| Crystal | Space group | Theory | Enthalpy of formation [eV per atom] |
|---|---|---|---|
| Mg7O12V5 | Cm | r2SCAN+U | -2.66 |
| CaK4Te9Ti4 | P3m1 | r2SCAN meta-GGA | -1.09 |
| Nd4Sb2O | I4/mmm | r2SCAN meta-GGA | -1.66 |
| InO4RhSr | P2/c | r2SCAN meta-GGA | -1.88 |
| GeTi6 | C2/m | r2SCAN meta-GGA | -0.20 |
| AlCr7O12 | R-3 | r2SCAN+U | -2.50 |
| P2RhW3 | Imm2 | r2SCAN+rVV10 | -0.31 |
| ordered Mg0.5Zn0.5Se | P3m1 | HSE06 hybrid DFT | -1.05 |